DFT results

Compound  Theory  Shortest bond from adsorbate C to surface Sc [Å]  Shortest bond from adsorbate O to surface Sc [Å]  Longest C-C bond length within the adsorbate [Å]  C-O bond length within the adsorbate [Å]
CH2CCHC(CH2)O adsorbed on the ScSi (010) face terminated by scandium and silicon (c axis shortest, b axis longest)  rev-vdW-DF2  2.25  2.00  1.48  1.33